Simulation summary

Within DFT-r2SCAN, cubic Ba-Zn-Sn compound BaZn4Sn12 (space group #204) is found to have a permittivity at 633 nm (ε1) of -13 and a permittivity at 633 nm (ε2) of 26.
Within r2SCAN+rVV10, orthorhombic Y3AlSe2 (yttrium aluminum selenide) (space group #71) is found to have a permittivity at 633 nm (ε1) of 0.93 and a permittivity at 633 nm (ε2) of 11.